DFT results

Crystal  Symmetry  Case  Functional  Remark  ΔE_f [eV/atom]  experimental value
Re₂YGeC  Cmcm  -  PW91  -  -0.3  -
beta-Sn₃N₄  -  -  PBE  doubtful: it includes the strain energy of another functional's geometry  0.5  -
PtOsO₄  Cmmm  -  MACE-MPA-0 (machine-learned potential)  -  -0.9  -
Sb4Se3Te3  Pm  sheet, 1 layer  PBE+D3(BJ)  -  -0.1  -
ordered Sn₀.₅Ge₀.₅Te  Cm  -  LDA+SOC  doubtful: it includes the strain energy of another functional's geometry  -0.2  -
TaVN2  Cm  -  LAK  doubtful: it includes the strain energy of another functional's geometry  -1.2  -
CuInSnGeO6  R3  -  PBE  -  -1.3  -
SnSiC2  P63mc  -  PBE  -  0.4  -
WGeSi  Cmmm  -  revPBE  doubtful: it includes the strain energy of another functional's geometry  -0.1  -
Ga2O3  R-3  -  r2SCAN  doubtful: it includes the strain energy of another functional's geometry  -2.0  Ga2O3 (C2/m): formation enthalpy = -1080 kJ/mol (298 K)
TaYC₂  R3̄m  -  RPBE  doubtful: it includes the strain energy of another functional's geometry  -0.5  -
ordered Sn₀.₅Ge₀.₂₅Si₀.₂₅O₂  C2  -  PBEsol  doubtful: it includes the strain energy of another functional's geometry  -1.8  -